W impurity in Mo3Si (Pm-3n) (rich limits set by the pure elements or spontaneous vacancies, ignoring other compounds) was studied in optB86b-vdW on r2SCAN geometries (remark: the same calculation in r2SCAN missed its lab check; this route is in doubt), where its equilibrium activation energy for diffusion by the Mo vacancy mechanism, relative to its most stable site (Mo-rich limit) equals 5.20 eV and its equilibrium activation energy for diffusion by the Mo vacancy mechanism, relative to its most stable site (Si-rich limit) equals 4.79 eV.
The Sc_Si–As_Si pair in 4H-SiC (4H polytype, charge +1, spin 1/2, on the hexagonal site of Si and the quasi-cubic site of Si, about Cs symmetry, nucleus: Si with 4 C at 1.87 to 1.89 Å, 4.5 Å from the atom with the most spin, mean of 2 alike) was studied in HSE06 (remark: the isotropic part lacks core polarization), where its ²⁹Si A-tensor principal component of least magnitude equals -3.69 MHz, its ²⁹Si hyperfine parameter A2 (principal values ordered by magnitude) equals -4.08 MHz and its largest-magnitude principal value of the ²⁹Si hyperfine tensor equals -11.6 MHz.
Within r2SCAN, rock salt AlN with Mg on 16.7% of the cation sites and Ge on 16.7% of the cation sites (stress-free, one quasi-random Al32Mg8Ge8N48 cell) (remark: the same calculation in r2SCAN+rVV10 missed its lab check) is found to have a relative energy with respect to the wurtzite phase of 375.8 meV per formula unit.
Within rev-vdW-DF2, an ordered monolayer of the phosphonic acid C18H39O3P (R-PO(OH)2 → RPO3H* + ½ H2, R = octadecyl) on bare θ-TaN(0001), ending in Ta (3.36 molecules per nm², 1 per cell) (remark: not checked against measurements; the uncoated surface has a lower, rebuilt form; a packing that reacted further is lower, so the layer may not last) is found to have a monolayer formation energy per molecule from the uncoated substrate and the vapor (negative values favorable) of -4.35 eV and a monolayer formation energy per unit area from the uncoated surface and the gas (negative if favourable) of -14.6 eV/nm².
An O atom (bonded to 2 Ga and 1 Zn; 2.77 Å from the defect) at interstitial H (charge +1; as a hydroxyl; nearest metals Zn at 2.3 Å, Ga at 2.4 Å, Zn at 2.5 Å, Ga at 2.7 Å and Ga at 3.2 Å) in amorphous Ga-Zn oxide (Ga:Zn = 2:1) was studied in r2SCAN (remark: not checked against measurements; a learned potential made the glass; includes a lasting rearrangement of the glass; without the cell's charged background, about 0.2 eV higher per unit of positive charge; with the core hole its sign may differ), where its O 1s binding energy shift in the initial-state approximation, relative to the O mean in the pristine film equals 0.39 eV and its change in the atom's initial-state O 1s binding energy on introducing the defect equals -0.05 eV.
Within binary-encounter-Bethe (BEB) theory on G0W0 levels//ωB97X-D3(BJ), gaseous BH2(NEtMe) (name: (ethylmethylamino)borane) (remark: not checked against measurements) is found to have a Maxwellian-averaged ionization rate coefficient at an electron temperature of 2 eV of 2.3e-16 m³/s, a Maxwellian-averaged ionization rate coefficient at an electron temperature of 3 eV of 2.2e-15 m³/s, a Maxwellian-averaged ionization rate coefficient at an electron temperature of 5 eV of 1.6e-14 m³/s and a Maxwellian-averaged ionization rate coefficient at an electron temperature of 10 eV of 9e-14 m³/s.
Within HISS, a Ga-site vacancy close to the HfO2/GaAs(110) interface (5.0 Å into the GaAs from interface 2, the lower (110) face of GaAs against HfO2, at a site bonded to 4 As, Fermi level at the VBM of GaAs, against α-Ga) (remark: one site in one model; the defect moves or rebonds away from this site; a hybrid's energy for a metal is a doubtful reference; not checked against measurements) is found to have a formation energy of the defect with charge q = +3 of 3.19 eV, a formation energy of the defect with charge q = +2 of 3.65 eV, a formation energy of the defect with charge q = +1 of 3.48 eV and a formation energy of the defect with charge q = 0 of 4.59 eV.
The Si_Hf–Al_Si pair in hafnon (HfSiO4) (charge -2, spin 1/2, about C1 symmetry, nucleus: O with 1 Si at 1.59 Å and 1 Hf at 2.07 Å, 2.75 Å from the atom with the most spin) was studied in HSE06, where its a_iso(¹⁷O) equals -53.1 MHz, its ¹⁷O dipolar hyperfine coupling T (A∥ = a_iso + 2T) equals -4.44 MHz, its ¹⁷O CQ equals -2.70 MHz, its EFG asymmetry (Vxx − Vyy)/Vzz equals 0.21, its Voronoi spin population of the atom equals 0.048 electrons and its integrated s spin density inside the atomic PAW sphere equals 0.006 electrons.
the aqueous Si-N bond-breaking etch reaction between two HF molecules and the Si(OH)3-N(SiH3)2 cluster model of SiN_x (3 further explicit waters, etchant at 1 mol/L, its parts already together, associative path) was studied in LC-ωPBE-D3(BJ)/SMD//B3LYP-D4 (remark: this method missed its lab check), where its Gibbs energy ΔG of the post-reactive complex relative to the reactants at infinite separation (25 °C) equals -15.2 kJ/mol.
the reaction AlH(CH3)Cl* → AlH(CH3)* + Cl* on Al-terminated NiAl(100) was studied in harmonic transition-state theory on rev-vdW-DF2 (remark: this method missed its lab check on barriers), where its base-10 logarithm of the forward reaction rate constant in s⁻¹ at 200 °C equals 11.3, its base-10 logarithm of the forward reaction rate constant in s⁻¹ at 300 °C equals 11.6, its base-10 logarithm of the forward reaction rate constant in s⁻¹ at 400 °C equals 11.9, its common logarithm of the rate constant of the back reaction in s⁻¹ per site, at 300 °C and unit coverages equals 8.8 and its reactive sticking coefficient at 300 °C (log10) equals 0.0.
Within r2SCAN+rVV10, a C atom (in C2H6N; bonded to 3 H and N; one of 2 alike) of reacted HfCp(NMe2)3 (split into C9H17FHfN2 (with F from the slab, with no bond to the surface) and C2H6N (on Si)) on Si(100)-(2×1), with one F on each dimer atom (coverage 0.85 per nm²) (remark: other products may be lower) is found to have a minimum C–H bond length of 1.09 Å, a maximum C–H bond length of 1.10 Å, a bond length d(C-N) of 1.46 Å and a vertical distance above the highest heavy atom of the adsorbate-free surface of 1.2 Å.
Within rev-vdW-DF2//r2SCAN+rVV10, the ligand transfer O* + PCl3 → O-PCl2* + Cl*, which hands Cl to a top Al atom (originally bonded to 3 O) on clean α-Al2O3(0001) (1.37 nm² cell) (remark: not checked against measurements) is found to have a reaction energy from the separated reactants to the product, at the best site found of -1.79 eV.